Computed values

amorphous InGaZnO₄ generated with a cooling rate of 3 K/ps, O atom (of those within 4 Å) whose 1s level changes most at an O vacancy (charge 0)
functional: LAK ΔSCF on r2SCAN geometries
remark: not checked against measurements; a learned potential made the glass; some sites may ionize in a larger cell; some sites include a lasting rearrangement of the glass
core-level O 1s binding-energy shift (relative to its element's mean in the defect-free film, mean over 27 sites): -0.11 eV
core-level O 1s binding-energy shift (relative to its element's mean in the defect-free film, lowest of 27 sites): -0.81 eV
core-level O 1s binding-energy shift (relative to its element's mean in the defect-free film, highest of 27 sites): 1.00 eV
scatter (1σ) of the core-level O 1s binding-energy shift (over 27 sites): 0.46 eV
core-level O 1s binding-energy shift (relative to its element's mean in the defect-free film, mean over the 3 sites where it's bonded to 2 Ga and 2 Zn): 0.51 eV
core-level O 1s binding-energy shift (relative to its element's mean in the defect-free film, mean over the 6 sites where it's bonded to 1 In, 1 Ga and 1 Zn): -0.42 eV